| crystal | space group | case | theory | remark | result |
|---|---|---|---|---|---|
| 4H-SiC | P63mc | interstitial Ta, with the pure elements as reservoirs | HSE06 | a lower state may be missing; a hybrid suits this metal reservoir poorly; not checked against measurements | formation energy for E_F in the middle of the band gap 9.52 eV; q minimizing the formation energy E_f(q) at E_F = E_g/2 above the VBM 2 e; E_f(q = +4, E_F = E_VBM) 5.01 eV; E_f(q = +3, E_F = E_VBM) 5.28 eV; E_f(q = +2, E_F = E_VBM) 6.38 eV; E_f(q = +1, E_F = E_VBM) 8.05 eV |
| gas-phase reaction BiH2(OMe) → BiH3 + HCHO | - | - | ωB97M(2)//PBE0-D3(BJ) | not checked against measurements | ΔH‡_298K for a single step 218.6 kJ/mol |
| Zr(OH)4(H2O)2 + C3H4O4 = Zr(C3H2O4)(OH)2(H2O)4 (aqueous) | - | ligand, in any protonation state: malonate | PBE0-D3(BJ)/SMD//B3LYP-D4 with 12 explicit outer waters | not checked against measurements, and ωB97M-V/SMD's mean absolute error on binding constants is 1.8 log units | decadic logarithm of K_eq at 25 °C 7.0 |
| tantalum monocarbide | Fm-3m, No. 225 | zinc at an interstitial site (Zn_i) | r²SCAN | not checked against measurements | dissolution energy of Zn, referenced to bulk Zn 8.10 eV |
| a-In–Ga–Zn–O with cation ratio In:Ga:Zn = 1:4:1 | - | O atom (bonded to 2 Ga and 1 Zn at 1.81 to 1.89 Å), defect-free quenched configuration #1 | r²SCAN | such values missed their lab check; a learned potential made the glass | ¹⁷O quadrupole coupling C_Q (eQV_zz/h) 5.75 MHz; electric field gradient asymmetry parameter 0.49 |
| a 4-atom Au cluster on bare Si(100), with buckled dimers (p(2×2)) | - | lowest flat-lying form | r2SCAN+rVV10 | - | shortest Au-Au distance in the cluster 2.73 Å; minimum distance to surface Si atoms 2.33 Å; total Hirshfeld spin moment of the cluster 0.2 Bohr magnetons; cluster/support interaction energy with the isolated cluster kept at its adsorbed geometry (positive for attraction) 9.49 eV |
| dried amorphous SiO2, with strained, exposed Si and 1.4 free OH per nm² | - | surface Si atom (bonded to 4 O, and to P of the adsorbate; 1.5 Å below the adsorbate-free surface's top heavy atom) beside intact adsorbed PH3, coverage 0.69 per nm² | r2SCAN+rVV10 | one small patch, and a learned potential made the glass; the surface is metastable, as it has a lower form | smallest bond length d(Si–O) 1.68 Å; largest bond length d(Si–O) 1.75 Å; Si–P(ads) bond length 2.36 Å |
| amorphous In-Zn oxide (In:Zn = 1:3) | - | In atom (bonded to 5 O; 3.32 Å from the defect) at interstitial H (charge -1; as a hydroxyl; nearest metals Zn at 2.2 Å, Zn at 2.3 Å, Zn at 2.4 Å, Zn at 2.6 Å and In at 2.8 Å) | r²SCAN | such values missed their lab check, which had only other elements; a learned potential made the glass; it may ionize in a larger cell; metals trap two of the electrons, and in HSE06 such forms are almost never as stable as charge +1 | ¹¹⁵In NMR quadrupolar coupling parameter C_Q -101 MHz; electric field gradient asymmetry parameter 0.51 |
| freestanding HfO2 membrane with (011) faces and 16 cation layers, derived from the polar oIII polymorph (Pca2_1) | - | polar axis along c, clean surfaces, labeled by the as-cut polarization | one-shot HSE06 on r2SCAN+rVV10 orbitals and geometries | not checked against measurements; the film left that phase as it relaxed, and what it became depends on the search; the phase may yet survive in DFT; a lower form may have been missed | surface excess energy per unit area relative to the parent crystal, averaged over both sides 1.535 J/m^2; E − E(bulk monoclinic P21/c) 294.2 meV per cation |
| a-In–Ga–Zn–O with cation ratio In:Ga:Zn = 2:1:2 | - | O atom (neighbours Zn at 2.03 Å (which has 4 O), In at 2.18 Å (5 O), In at 2.19 Å (5 O), In at 2.21 Å (5 O); 2.37 Å from the defect) at an O vacancy holding two H (charge +1; as two H on metals; the missing O was bonded to 3 In and 1 Zn; nearest metals In at 2.0 Å, Zn at 2.1 Å, In at 2.3 Å, In at 2.5 Å and Zn at 3.6 Å) | r²SCAN | a learned potential made the glass; the structure isn't a minimum in HSE06; this form is never the stable one in HSE06 | s-channel spin population in the atom's projector augmented-wave sphere 0.003 electrons; p-electron spin moment of the atom within its PAW sphere 0.076 electrons |
| surface reaction SiCH2CHCH2* → CH2CHCH2* + Si* on the Si-terminated CoSi2(111) surface | - | - | harmonic transition-state theory on RPBE//rev-vdW-DF2 | - | base-10 logarithm of the forward reaction rate constant in s⁻¹ at 200 °C 4.6; base-10 logarithm of the forward reaction rate constant in s⁻¹ at 300 °C 6.0; base-10 logarithm of the forward reaction rate constant in s⁻¹ at 400 °C 7.0; log10 of the backward rate constant in site⁻¹ s⁻¹ at 300 °C and unit coverages 10.8 |
| corner-site Si–N bond hydrolysis of Si(OH)-NH in the Si4(NH)6 cage (cluster representing silicon nitride, H substituents on the other corners, water as solvent, H3PO4 as promoter) | - | +3 explicit H2O, 1 M etchant, associative route, 2nd alternative to the lowest route found | PBE0-D3(BJ)/SMD//B3LYP-D4 | this method missed its lab check; the vibrations don't confirm a saddle; ωB97M-V's Si-N barriers are far below those from measured etch rates | free energy of activation ΔG_act (25 °C, max. rise from reactants or any prior minimum) 61.0 kJ/mol |
| O interstitial in amorphous In-Ga-Zn-O (In:Ga:Zn = 10:1:1) | - | site whose q = 0 optimized structure is a peroxide, cation distances 2.23 and 2.25 Å (both In) for one O, 1.97 Å (Zn), 2.26 Å (In) and 2.41 Å (In) for the other | HSE06 | a learned potential made the glass; not checked against measurements, and a related check on crystals missed; a single hole may be bound too weakly; one site in one model | effective U parameter (correlation energy) -0.47 eV |
| the reaction Si2H6* → SiH3SiH2* + H* on Si-terminated C49-TiSi2(021) (axes a < c < b) | - | - | r2SCAN+rVV10//rev-vdW-DF2 | the same calculation in rev-vdW-DF2 missed its lab check | forward barrier E_a,fwd, referenced to the adsorbed reactant 0.04 eV; energy of the activated complex relative to the reactant in the gas phase -0.30 eV |
| SiClI3 adsorbed on Si-terminated NiSi2(111) | - | - | detailed balance with unit sticking on r2SCAN+rVV10//rev-vdW-DF2 | the same calculation in rev-vdW-DF2 missed its lab check on binding energies | log10 of the thermal desorption rate constant k_des in s⁻¹ at 200 °C 10.6; log10 of the thermal desorption rate constant k_des in s⁻¹ at 300 °C 11.7; log10 of the thermal desorption rate constant k_des in s⁻¹ at 400 °C 12.4 |
| a-Ga-Zn-O (cation ratio Ga:Zn = 1:2) | - | O atom (bonded to 1 Ga and 3 Zn; 3.10 Å from the defect) at an O vacancy holding one H (charge +1; as H on metal; the missing O was bonded to 2 Ga and 1 Zn; nearest metals Ga at 1.7 Å, Zn at 2.9 Å, Ga at 3.0 Å, Zn at 3.4 Å and Zn at 3.4 Å) | HSE06 on r2SCAN geometries | such values missed their lab check; a learned potential made the glass | ¹⁷O quadrupole coupling C_Q (eQV_zz/h) 2.71 MHz |
| low-density a-InGaZnO4 (ρ = 5.53 g/cm³) | - | O atom (bonded to 1 In, 1 Ga and 1 Zn; 2.38 Å from the defect) at an O vacancy holding one H (charge +1; as H on metal; the missing O was bonded to 3 In and 1 Ga; nearest metals Ga at 1.9 Å, In at 2.3 Å, In at 2.4 Å, In at 2.5 Å and In at 3.0 Å) | r²SCAN | not checked against measurements; a learned potential made the glass; without the cell's charged background, about 0.2 eV higher per unit of positive charge; with the core hole its sign may differ | initial-state O 1s core-level shift (CLS) from the mean O binding energy in the defect-free film -0.03 eV; ΔE_B(O 1s, initial state) with respect to the same site in the defect-free cell 0.36 eV |
| antiparallel bilayer of GaSe in AbbA CbbC stacking | - | anion positions in capital letters, lowest atomic plane first | optB86b-vdW | not checked against measurements | E_VBM − E_vac (top side) -5.626 eV; energy of the conduction band bottom with the top-side vacuum level set to zero -4.185 eV |
| bare Ru(0001) | - | reaction H2 → H* + H*, 1.01 nm² cell, gas at 10 Pa | transition-state theory on rev-vdW-DF2//r2SCAN+rVV10 | r2SCAN+rVV10 missed its lab check on barriers | log10(k_rev/s⁻¹) at 250 °C 7.7; log10 of the reaction probability at 250 °C 0.0 |
| OH⁻ formation from WF4(OH) by gas-phase DEA with loss of neutral WF4 | - | - | B2GP-PLYP-D3(BJ)//ωB97X-D3(BJ) | not checked against measurements | thermodynamic threshold energy at 0 K 2.27 eV |
| wurtzite beryllia | - | V_O, q = +2, defect density 1×10²⁰ cm⁻³, RTA at 300 K, without phonon-carrier scattering | r2SCAN + T-matrix and Boltzmann transport | this method missed its lab check on dopants that give free carriers; the defect's scattering is probably a little low; a lower structure may have been missed; this charge state may not be the stable one | upper cutoff frequency for 50% of the cumulative phonon thermal conductivity 6.7 THz; phonon mean free path (MFP) at which cumulative κ reaches 50% of the total 64 nm |
| MgAl2O4 spinel | Fd-3m | Cr on Mg's site | r2SCAN with HSE06 band edges | this method missed its lab check on levels | zero-phonon transition energy for hole capture by the q = 0 defect 4.10 eV; Franck–Condon shift for hole capture at charge 0 1.24 eV; ⟨ħω⟩ (h⁺ capture, initial q = 0) 83 meV; Huang–Rhys factor S (lower bound, hole capture, q = 0) 15.0; classical activation energy for non-radiative capture of a hole by the defect with charge 0 1.66 eV; emission bandwidth at 300 K for hole capture by a center of charge 0 0.78 eV |
| aqueous-phase complex formation equilibrium [Ru(H2O)6]³⁺ + NO3⁻ ⇄ [Ru(NO3)(H2O)5]²⁺ + H2O | - | ligand, in any protonation state: nitrate | PBE0-D3(BJ)/SMD//B3LYP-D4 with no outer waters | the same calculation in ωB97M-V/SMD missed its lab check; the method's mean absolute error on like measurements is 8.8 log units | lg K for complex formation at 25 °C 6.7 |
| SiI3(ads) → SiI2(ads) + I(ads) on TiSi(210) (Si termination, b < c < a setting) | - | - | harmonic transition-state theory on RPBE//rev-vdW-DF2 | an adsorbate has partly split; further bonds break past the saddle | base-10 logarithm of the forward reaction rate constant in s⁻¹ at 200 °C 11.7; base-10 logarithm of the forward reaction rate constant in s⁻¹ at 300 °C 11.8; base-10 logarithm of the forward reaction rate constant in s⁻¹ at 400 °C 11.8 |
| amorphous In-Ga oxide (In:Ga = 1:1) | - | O atom (bonded to 1 In and 2 Ga; 2.51 Å from the defect) at an O vacancy (charge 0; the missing O was bonded to 2 In and 1 Ga; nearest metals In at 1.6 Å, In at 1.8 Å, Ga at 2.2 Å, Ga at 3.6 Å and Ga at 3.7 Å) | r²SCAN | such values missed their lab check; a learned potential made the glass | ¹⁷O quadrupole coupling C_Q (eQV_zz/h) 5.01 MHz; electric field gradient asymmetry parameter 0.74 |
| surface reaction CN(a) → C(a) + N(a) on the Cu(111) facet | - | - | harmonic transition-state theory on r2SCAN+rVV10//rev-vdW-DF2 | the same calculation in rev-vdW-DF2 missed its lab check on barriers; the surface itself rearranges; a lower minimum than the products' lies just after the saddle | log10 of the backward rate constant in site⁻¹ s⁻¹ at 300 °C and unit coverages 8.1 |
| hydroxylated monoclinic ZrO2(-111) surface (4.5 bridging OH/nm²) | - | surface Zr atom (bonded to 6 O, and to N of the adsorbate; 1.5 Å below the adsorbate-free surface's top heavy atom; one of 2 alike) beside the adsorbed product of the step O-Zr(C5H5)(NMe2)2* + O3 → O-Zr(NMe2)2(C5H5O3)* (earlier: ZrCp(NMe2)3 binds at O-H and loses NMe2 as HNMe2), surface coverage 0.75 nm⁻² | PBEsol ΔSCF on r2SCAN+rVV10 geometries | its lab check passed, but had no case like this; the product may have lower forms; less sure for a transition metal in a compound | Zr 3d5/2 core-level shift with respect to the substrate line -0.10 eV |
| β-Si3N4(0001) with 6.0 NH2 and 6.0 NH per nm² | - | C atom (in C2F3O2, which has no bond to the surface; bonded to 2 O and C) of reacted CF3COOH (split into C2F3O2 (with no bond to the surface) and H (on N)), coverage 0.67 per nm² | r2SCAN on r2SCAN+rVV10 geometries | other products may be lower | net Bader charge of the carbon atom in the ground state 1.83 e |
| clean TiN (100) facet | - | MoO2Cl2 adsorbed on a full inhibitor layer of acetylacetone (enol) (bound by Hacac → C5H7O2* + ½ H2; 3.4 per nm²), less one molecule per cell,, 1.78 nm² surface unit cell | transition-state theory on r2SCAN+rVV10 | not checked against measurements; it binds more strongly between the inhibitors; the adsorbed precursor is ionized, so this holds only at about one per cell; with estimated vibrations | Arrhenius activation energy for molecular desorption (400 °C) 0.99 eV; log10 of the desorption prefactor of the molecularly adsorbed species in s⁻¹ at 400 °C 16.4; log10 of the rate constant for non-dissociative desorption in s⁻¹ at 250 °C 6.8; log10 of the rate constant for non-dissociative desorption in s⁻¹ at 400 °C 9.0; log10 of the rate constant for non-dissociative desorption in s⁻¹ at 550 °C 10.3 |
| gaseous FeI(CO)4⁺ | - | singlet, cation of: tetracarbonyliodoiron | B2GP-PLYP-D3(BJ)//ωB97X-D3(BJ) | - | electronic energy difference (triplet minus singlet) 0.62 eV; quintet energy relative to the singlet without ZPE or thermal corrections 0.79 eV |
| cyclo[CH2CH2CH2CH2CH2CH] adsorbed on Al-terminated γ-TiAl(110) | - | - | rev-vdW-DF2 | - | adsorbate net charge from Bader charge analysis -0.72 e; work function shift on adsorption at 1 adsorbate per 1.37 nm² 0.04 eV; highest harmonic vibrational frequency of the adsorbate 2962 cm⁻¹ |
| 2H-molybdenum(IV) sulfide | - | potassium substituting for molybdenum (KMo) | DD-RSH-CAM | not converged with the cell's size; a charge may not be stable; a lower state may be missing | charge-state transition level (-3/-2) referenced to the VBM 1.46 eV; charge-state transition level (-3/-2) under the CBM 0.00 eV |